With r²SCAN+rVV10, we obtain for polar orthorhombic (Pca21) HfO2 ((111) film at 0% biaxial strain, uniform polarization reversal through the tetragonal structure) (remark: not checked against measurements) a ferroelectric switching energy barrier of 86.2 meV per formula unit, a Ps = ΔP/2 along the c axis of 53.9 μC/cm2 and a spontaneous polarization in the film thickness direction of 31.5 μC/cm2.